compound  symmetry  system  functional  remark  result
MnFePd6  P4/mmm  -  PBE  -  average DOS within approximately ±0.2 eV of the Fermi level 0.747 states/eV per atom; spin polarisation of the electronic states near the Fermi level -18.47 %; largest local spin magnetic moment μ_spin 3.912 μ_B
Ge2Zn3As2O2  I4/mmm  -  revPBE  -  average DOS within approximately ±0.2 eV of the Fermi level 0.069 states/eV per atom
hexagonal WSnSe4  P-6m2, #187  ε_biax = +2.4% in the (0001) plane  LDA  -  average DOS within approximately ±0.2 eV of the Fermi level 0.290 states/eV per atom; mean in-plane stress (negative in compression) 3.032 GPa
tetragonal YNi2B2C  I4/mmm, #139  ε_biax = -1% in the (001) plane  PBE  -  average DOS within approximately ±0.2 eV of the Fermi level 0.504 states/eV per atom; strain energy E_s 2.021 meV per atom; mean in-plane stress (negative in compression) -2.868 GPa
HfZr  Pm-3m  -  WC  -  average DOS within approximately ±0.2 eV of the Fermi level 1.838 states/eV per atom; avg. Fermi velocity v_F 3.746 10⁵ m/s
TiWN  Cm  -2.25% biaxial strain in the (001) plane  r2SCAN  -  average DOS within approximately ±0.2 eV of the Fermi level 0.327 states/eV per atom; strain energy E_s 19.26 meV per atom; mean in-plane stress (negative in compression) -11.49 GPa
B11 TiAg  P4/nmm, #129  uniaxial strain ∥ [100]: +0.75%  LDA  -  average DOS within approximately ±0.2 eV of the Fermi level 0.424 states/eV per atom; avg. Fermi velocity v_F 4.294 10⁵ m/s; strain energy E_s 0.277 meV per atom; tension-positive uniaxial stress 1.071 GPa
tetragonal GdScSi4  I-4m2, #119  fixed GdYSi4 cell  PBEsol  -  average DOS within approximately ±0.2 eV of the Fermi level 0.494 states/eV per atom; spin polarisation of the electronic states near the Fermi level -13.23 %; largest local spin magnetic moment μ_spin 6.719 μ_B
NiAs-type PtSn  -  -1.5% uniaxial deformation along [0001], cell otherwise fixed  PBEsol  -  average DOS within approximately ±0.2 eV of the Fermi level 0.358 states/eV per atom; avg. Fermi velocity v_F 10.24 10⁵ m/s; strain energy E_s 4.765 meV per atom; tension-positive uniaxial stress -5.101 GPa
tetragonal CaPd2Ge2  I4/mmm, #139  ε_biax = +1.5% in the (001) plane  SCAN  -  average DOS within approximately ±0.2 eV of the Fermi level 0.494 states/eV per atom
WVSeTe3  P3m1  on the lattice of WMoSeTe3  LDA  doubtful  average DOS within approximately ±0.2 eV of the Fermi level 0.413 states/eV per atom; spin polarisation of the electronic states near the Fermi level -24.71 %
cubic PdSb  F-43m, #216  -  PBEsol  -  average DOS within approximately ±0.2 eV of the Fermi level 0.716 states/eV per atom; avg. Fermi velocity v_F 8.201 10⁵ m/s; relative energy E_rel (reference: P63/mmc structure) 471.5 meV per atom
bcc K  -  -  LDA  -  average DOS within approximately ±0.2 eV of the Fermi level 0.715 states/eV per atom; avg. Fermi velocity v_F 8.302 10⁵ m/s
tetragonal Mg2Al5  I4/mmm, #139  uniaxial strain ∥ [110]: +1.2%  PBEsol  -  average DOS within approximately ±0.2 eV of the Fermi level 0.388 states/eV per atom; strain energy E_s 0.347 meV per atom; tension-positive uniaxial stress 0.961 GPa
orthorhombic Pd2Pt3Ni3  Pmmm, #47  fixed Fe2Pt3Ni3 cell  PBE  -  average DOS within approximately ±0.2 eV of the Fermi level 1.550 states/eV per atom; spin polarisation of the electronic states near the Fermi level -38.84 %; largest local spin magnetic moment μ_spin 0.683 μ_B
trigonal ZrMo3N4  P-3m1, #164  +1.12% shear, axes [1-100] and [0001]  r2SCAN  -  average DOS within approximately ±0.2 eV of the Fermi level 0.372 states/eV per atom; strain energy E_s 1.036 meV per atom; σ_shear 2.814 GPa